DFT results

## monoclinic platinum palladium silicide (Pt$_{5}$PdSi$_{3}$) (space group No. 5), gold-on-palladium substitution, sublattice concentration 1/4
DFT-r2SCAN results
remark: doubtful: it includes the strain energy of another functional's geometry
energy of substitution: 1.4 eV

## As$_{2}$Te$_{3}$ (arsenic tritelluride), selenium-on-arsenic substitution (6-fold site) in a sheet, sublattice concentration 1/12
LAK results
remark: doubtful: it includes the strain energy of another functional's geometry
energy of substitution: 1.0 eV

## monoclinic Na$_{2}$ZnGeO$_{4}$ (space group No. 12), indium-on-zinc substitution, sublattice concentration 1/4
DFT-PBEsol results
remark: doubtful: it includes the strain energy of another functional's geometry
energy of substitution: 1.3 eV

## triclinic Sb$_{4}$Se$_{3}$Te$_{3}$ (space group No. 2), bismuth-on-selenium substitution (6-fold site), sublattice concentration 1/9
PET-OMAD-S+D3(BJ) (machine-learned potential) results
energy of substitution: 1.2 eV

## rhombohedral indium copper oxide (InCu$_{3}$O$_{2}$) (space group No. 166), manganese-on-indium substitution, sublattice concentration 1/4
DFT-PBE results
energy of substitution: 0.4 eV

## cubic intermetallic NaCu$_{2}$ (space group No. 227), lead-on-sodium substitution, sublattice concentration 1/8
DFT (LDA) results
remark: doubtful: it includes the strain energy of another functional's geometry
energy of substitution: -0.2 eV

## cubic intermetallic HfFe$_{2}$ (space group No. 227), tantalum-on-hafnium substitution, sublattice concentration 1/8
DFT-PBEsol results
energy of substitution: 0.5 eV

## monoclinic GeSi$_{5}$N$_{8}$ (space group No. 6), sulfur-on-nitrogen substitution (site 3 of 8), sublattice concentration 1/16
SevenNet-0 (machine-learned potential) results
energy of substitution: 3.1 eV

## cubic copper silver iodide (Cu$_{3}$AgI$_{4}$) (space group No. 215), cadmium-on-silver substitution, sublattice concentration 1/4
PET-OMat-S+D3(BJ) (machine-learned potential) results
energy of substitution: 0.5 eV

## tetragonal intermetallic Ag$_{6}$InSn (space group No. 123), antimony-on-tin substitution, +3% biaxial strain in the (001) plane, 1/4 doping
DFT (LDA) results
energy of substitution: 0.2 eV

## monoclinic Sn$_{5}$Ge$_{4}$Si (space group No. 8), gallium-on-tin substitution (site 3 of 5), sublattice concentration 1/15
DFT-PBE results
remark: doubtful: it includes the strain energy of another functional's geometry
energy of substitution: -0.2 eV

## monoclinic Si$_{5}$C (space group No. 12), magnesium-on-silicon substitution (site 1 of 5), sublattice concentration 1/20
DFT (LDA) results
remark: doubtful: it includes the strain energy of another functional's geometry
energy of substitution: 1.2 eV

## Be5Fe2Al4 (space group C2/m), Li substituting for Be (site 3 of 3), 1 in 15
PET-MAD-S 1.6 (machine-learned potential) results
energy of substitution: 1.2 eV

## monoclinic yttrium scandium nitride (YSc$_{2}$N$_{3}$) (space group No. 12), calcium-on-yttrium substitution, sublattice concentration 1/5
MACE-MPA-0 (machine-learned potential) results
energy of substitution: 1.9 eV

## orthorhombic tungsten molybdenum nitride (WMoN$_{2}$) (space group No. 25), bismuth-on-tungsten substitution, sublattice concentration 1/8
DFT-PBE results
remark: doubtful: it includes the strain energy of another functional's geometry
energy of substitution: 4.0 eV

## tungstenite (tungsten disulfide) (space group No. 194), chlorine-on-sulfur substitution, +2.4% biaxial strain in the (0001) plane, 1/16 doping
DFT (LDA) results
remark: doubtful: it includes the strain energy of another functional's geometry
energy of substitution: 1.4 eV

## trigonal WMo$_{3}$Se$_{2}$Te$_{6}$ (space group No. 156), vanadium-on-molybdenum substitution (site 1 of 3), sublattice concentration 1/9
rVV10 results
energy of substitution: -0.2 eV

## alpha-Ti$_{3}$C$_{2}$Si, aluminum-on-silicon substitution, sublattice concentration 1/8
DFT-PBEsol results
energy of substitution: 0.5 eV

## trigonal W$_{2}$S$_{3}$Se (space group No. 156), nitrogen-on-sulfur substitution (site 3 of 3), sublattice concentration 1/12
optB88-vdW results
remark: doubtful: it includes the strain energy of another functional's geometry
energy of substitution: 1.4 eV

## cubic TaC (tantalum carbide) (space group No. 216), nitrogen-on-carbon substitution, sublattice concentration 1/16
DFT-PBE results
energy of substitution: -1.6 eV

## rhombohedral cobalt nickel silicide (CoNiSi$_{4}$) (space group No. 166), platinum-on-nickel substitution, sublattice concentration 1/4
optB88-vdW results
remark: doubtful: it includes the strain energy of another functional's geometry
energy of substitution: 0.2 eV

## trigonal tantalum molybdenum nitride (TaMoN$_{2}$) (space group No. 156), carbon-on-nitrogen substitution (site 2 of 4), sublattice concentration 1/16
DFT-PBEsol results
energy of substitution: 0.5 eV

## rhombohedral magnesium zinc sulfide (Mg$_{2}$Zn$_{3}$S$_{5}$) (space group No. 160), lithium-on-magnesium substitution (site 2 of 2), sublattice concentration 1/8
SevenNet-0 (machine-learned potential) results
energy of substitution: 1.0 eV

## monoclinic GeSi$_{2}$N$_{4}$ (space group No. 6), carbon-on-nitrogen substitution (site 4 of 8), sublattice concentration 1/16
PBE+D3(BJ) results
remark: doubtful: it includes the strain energy of another functional's geometry
energy of substitution: 3.4 eV

## SnSi3C4 (space group P-43m), P substituting for Sn, 1 in 4
revPBE results
energy of substitution: -1.2 eV

## AlB2-type TiB2 (space group P6/mmm), W substituting for Ti, 1 in 8
PET-OMat-S (machine-learned potential) results
energy of substitution: 2.1 eV

## HfTaC2 (space group P4/mmm), O substituting for C (next to 2 Hf and 4 Ta), 1 in 16
SevenNet-0 (machine-learned potential) results
energy of substitution: -2.9 eV

## MgCu2-type ZrW$_{2}$, vanadium-on-tungsten substitution, sublattice concentration 1/16
PET-OMAD-S (machine-learned potential) results
energy of substitution: 0.1 eV

## trigonal Pb$_{6}$SSe$_{3}$Te$_{2}$ (space group No. 156), lithium-on-lead substitution (site 6 of 6), sublattice concentration 1/18
r²SCAN+rVV10 results
energy of substitution: -0.3 eV

## tetragonal thorium nickel germanide (ThNi$_{2}$Ge$_{2}$) (space group No. 139), gallium-on-germanium substitution, ε$_{biaxial}$ = +0.75%, strain plane (001) in the ordered-cell basis, doping level 1/10
DFT-PBEsol results
energy of substitution: 0.4 eV

## hexagonal intermetallic MoRu (space group No. 187), niobium-on-molybdenum substitution, sublattice concentration 1/18
DFT-PBEsol results
energy of substitution: 0.0 eV

## 1T-chromium ditelluride, bromine-on-tellurium substitution, sublattice concentration 1/18
rev-vdW-DF2 results
energy of substitution: -0.9 eV